With r2SCAN+rVV10, we obtain for SiH3(NMe2) adsorbed on fluorinated hexagonal La2O3(0001), with 15.0 F per nm² (coverage 0.83 per nm², intact) (remark: one of several forms of this termination; the surface is metastable, as it has a lower form) a net charge of the adsorbed species by Bader partitioning of 0.09 e and a VL shift upon adsorption of -0.62 eV.

Calculations on atomic H adsorbed on Co/Si-terminated CoSi(100) precovered with 3.4 CH2CHCH2 per nm² (1.17 nm² cell) with rev-vdW-DF2 yield a net charge of the adsorbed species by Bader analysis of -0.25 e, a ΔΦ (after minus before adsorption) of -0.02 eV and a highest harmonic vibrational frequency of the adsorbate of 1350 cm⁻¹.

With rev-vdW-DF2, we obtain for EtCp adsorbed on Si-terminated NiSi2(111) precovered with 13.0 Si per nm² (simulation cell of 1.15 nm² in the surface plane) a net charge of the adsorbed species by Bader analysis of -1.71 e, a ΔΦ (after minus before adsorption) of -0.63 eV and a highest harmonic vibrational frequency of the adsorbate of 3068 cm⁻¹.

With rev-vdW-DF2, we obtain for SiCl4 adsorbed on Ni-terminated δ-Ni2Si(100) (axes b < a < c) precovered with 22.9 Ni per nm² (1.05 nm² cell) a net charge of the adsorbed species by Bader analysis of -0.03 e, a ΔΦ (after minus before adsorption) of -0.69 eV and a highest harmonic vibrational frequency of the adsorbate of 600 cm⁻¹.

Calculations on CO adsorbed on the clean m-ZrO₂(001) surface (coverage 0.93 × 10¹⁴ cm⁻², molecular state) with r2SCAN+rVV10 (remark: the surface is metastable, as it has a lower form; a bond of the surface opens) yield a net charge of the adsorbed species by Bader partitioning of -0.08 e and a VL shift upon adsorption of 0.25 eV.

With rev-vdW-DF2, we obtain for CH₃CHI adsorbed on a Rh(111) slab already carrying 2.5 Me-amd per nm² (1.57 nm² cell, Me-amd: N,N'-dimethylacetamidinate) a net charge of the adsorbed species by Bader analysis of -0.12 e, a ΔΦ (after minus before adsorption) of -0.04 eV and a highest harmonic vibrational frequency of the adsorbate of 3015 cm⁻¹.

Calculations on MoCl₅ on hydroxylated monoclinic HfO₂(001) with 7.6 bridging OH per nm² (coverage 0.95 × 10¹⁴ cm⁻², molecular state) with r2SCAN+rVV10 (remark: at best metastable, as a reacted form is lower in r2SCAN+rVV10) yield a net charge of the adsorbed species by Bader partitioning of -0.33 e, a VL shift upon adsorption of 0.91 eV and an adsorbate spin magnetic moment from Hirshfeld partitioning (absolute value) of 0.94 μB.

Calculations on SiHI2 adsorbed on Si-terminated IrSi(011) (axes b < a < c) precovered with 4.4 PF3 per nm² (simulation cell of 1.57 nm² in the surface plane) with rev-vdW-DF2 (remark: an adsorbed state may be short-lived) yield a net charge of the adsorbed species by Bader analysis of 0.10 e, a ΔΦ (after minus before adsorption) of -0.07 eV and a highest harmonic vibrational frequency of the adsorbate of 2212 cm⁻¹.

Calculations on NiCl surface species on a NiAl(100) slab with aluminum termination with rev-vdW-DF2 yield a net charge of the adsorbed species by Bader analysis of -2.07 e, an adsorbate-induced work function change, one adsorbate per 1.0 nm² of 0.32 eV and a highest harmonic vibrational frequency of the adsorbate of 292 cm⁻¹.

With rev-vdW-DF2, we obtain for CH₂NH₂ surface species on a Ni₂Al₃(101̄1) slab with aluminum termination a net charge of the adsorbed species by Bader analysis of -0.82 e, an adsorbate-induced work function change, one adsorbate per 1.21 nm² of -0.46 eV and a highest harmonic vibrational frequency of the adsorbate of 3355 cm⁻¹.

With rev-vdW-DF2, we obtain for CH₂CH₂OH adsorbed on the (111) face of iridium with an existing adlayer of 3.1 acac/nm² (1.61 nm² cell, acac: acetylacetonate) (remark: the layer rearranges into a lower form than its reference; the layer has a lower arrangement that the search missed; the search may have missed a lower arrangement of the layer) a net charge of the adsorbed species by Bader analysis of -0.07 e, a ΔΦ (after minus before adsorption) of -0.14 eV and a highest harmonic vibrational frequency of the adsorbate of 3238 cm⁻¹.

Calculations on Pt(111) with adsorbed CCHCH₂CHC with rev-vdW-DF2 yield a net charge of the adsorbed species by Bader analysis of -0.27 e, an adsorbate-induced work function change, one adsorbate per 1.29 nm² of -0.83 eV and a highest harmonic vibrational frequency of the adsorbate of 3031 cm⁻¹.

With r2SCAN+rVV10, we obtain for GaMe3 adsorbed on Ge(111), with one H on each top Ge atom (coverage 0.80 × 10¹⁴ cm⁻², molecular state) a net charge of the adsorbed species by Bader partitioning of -0.05 e and a VL shift upon adsorption of 0.19 eV.

Calculations on Ru(acac)2(CO)2 adsorbed on Al-terminated RuAl(100) precovered with 14.9 Al per nm² (1.61 nm² cell, acac: acetylacetonate) with rev-vdW-DF2 (remark: the program warned about an electronic state; an adsorbed state may be short-lived; the layer is metastable) yield a net charge of the adsorbed species by Bader analysis of -3.20 e, a ΔΦ (after minus before adsorption) of -0.78 eV and a highest harmonic vibrational frequency of the adsorbate of 3103 cm⁻¹.

Calculations on CH₃CH₂O adsorbed on Ru(0001) precovered with 1,5-cyclooctadiene at 1.3 molecules per nm² (1.59 nm² cell, cod: 1,5-cyclooctadiene) with rev-vdW-DF2 yield a net charge of the adsorbed species by Bader analysis of -0.51 e, a ΔΦ (after minus before adsorption) of -0.25 eV and a highest harmonic vibrational frequency of the adsorbate of 3001 cm⁻¹.

With rev-vdW-DF2, we obtain for chlorine adatom on Si-terminated CoSi₂(111) bearing 9.9 preadsorbed chlorine atoms per square nanometre (simulation cell of 1.12 nm² in the surface plane) (remark: the surface itself rearranges; the layer rearranges into a lower form than its reference; the layer has a lower arrangement that the search missed; may include a further rebuilding of the surface) a net charge of the adsorbed species by Bader analysis of -0.70 e, a ΔΦ (after minus before adsorption) of 0.10 eV and a highest harmonic vibrational frequency of the adsorbate of 318 cm⁻¹.

With r2SCAN+rVV10, we obtain for aniline adsorbed on diamond(111), with one H on each top C atom (coverage 1.14 × 10¹⁴ cm⁻², molecular state) a net charge of the adsorbed species by Bader partitioning of 0.00 e and a VL shift upon adsorption of 0.30 eV.

Calculations on SiH₃SiH₂SiH₂ on the Ni/Si-terminated (111) surface of NiSi at an initial CO coverage of 8.6 nm⁻² (simulation cell of 1.16 nm² in the surface plane) with rev-vdW-DF2 (remark: the surface itself rearranges; the layer rearranges into a higher form than its reference, and a lower one may exist) yield a net charge of the adsorbed species by Bader analysis of 0.22 e, a ΔΦ (after minus before adsorption) of -0.28 eV and a highest harmonic vibrational frequency of the adsorbate of 2181 cm⁻¹.

Calculations on Zr(C₂H₅)I₃ adsorbed on Al-terminated D023-ZrAl₃(110) with rev-vdW-DF2 yield a net charge of the adsorbed species by Bader analysis of -1.29 e, an adsorbate-induced work function change, one adsorbate per 1.47 nm² of -0.07 eV and a highest harmonic vibrational frequency of the adsorbate of 2997 cm⁻¹.

With rev-vdW-DF2, we obtain for CHCHCHCHC* on Si-terminated HfSi(210) (cell axes b < c < a) a net charge of the adsorbed species by Bader analysis of -2.64 e, an adsorbate-induced work function change, one adsorbate per 1.07 nm² of -0.18 eV and a highest harmonic vibrational frequency of the adsorbate of 3060 cm⁻¹.

With rev-vdW-DF2, we obtain for the SiCl₄ adsorbate on the Si termination of TiSi₂(111) (C54 structure) with an existing chlorine adlayer of 10.3 atoms nm⁻² (simulation cell of 1.36 nm² in the surface plane) (remark: the surface itself rearranges; the layer rearranges into a lower form than its reference; an adsorbed state may be short-lived; the layer has a lower arrangement that the search missed; may include a further rebuilding of the surface) a net charge of the adsorbed species by Bader analysis of 0.00 e, a ΔΦ (after minus before adsorption) of -0.05 eV and a highest harmonic vibrational frequency of the adsorbate of 593 cm⁻¹.

With r2SCAN+rVV10, we obtain for SiH2(NEt2)2 adsorbed on bare β-Si3N4(0001) (coverage 0.67 × 10¹⁴ cm⁻², molecular state) (remark: partly dissociated, with a bond stretched by over 18%; the surface is metastable, as it has a lower form; at best metastable, as a reacted form is lower in r2SCAN+rVV10) a net charge of the adsorbed species by Bader partitioning of 0.02 e and a VL shift upon adsorption of -1.23 eV.

Calculations on clean GaSb(110) with adsorbed CH₄ (coverage 0.63 × 10¹⁴ cm⁻², molecular state) with r2SCAN+rVV10 yield a net charge of the adsorbed species by Bader partitioning of -0.03 e and a VL shift upon adsorption of -0.08 eV.

With r2SCAN+rVV10, we obtain for CHF3 adsorbed on bare Cu(100) (coverage 0.99 per nm², intact) a net charge of the adsorbed species by Bader partitioning of -0.05 e and a change in surface work function due to the adsorbate of 0.09 eV.